CdSnZn2Te4 (cadmium tin zinc telluride) in I-4, -0.75% uniaxial deformation along [001] / GW (G0W0@HSE06) / calculated band gap 1.20 eV
InNiSn intermetallic in P4_2/mmc / GGA-PBEsol / ΔHf -0.08 eV atom⁻¹
Hf2MoN (hafnium molybdenum nitride) in Immm / PET-OMat-S (machine-learned potential) / bulk modulus B 163 GPa
CsCl-type AlNi, sheared by +2.25% between the [001] and [110] axes / r2SCAN meta-GGA (remark: without LO-TO splitting) / maximum zone-center phonon frequency (no LO-TO splitting) 325 cm^-1
ZnTi2N MAX phase, biaxially strained by +2% in the (0001) plane / TM / volume per atom 13.3 Å³ per atom
Sr2ZrAlO6 (strontium zirconium aluminum oxide) in Fm-3m, keeping the Sr2TiAlO6 lattice / HISS / mean density of states in a window of roughly ±0.2 eV centred on EF 0.348 states/eV per atom
Fe2RuIn3 intermetallic in P4/mmm / MGGAC / magnetic moment 0.80 μB/atom
Al2BPAs2 in P3m1, (0001) biaxial strain, ε∥ = +1%, ε⊥ = 0 / HLE16 / calculated band gap 0.57 eV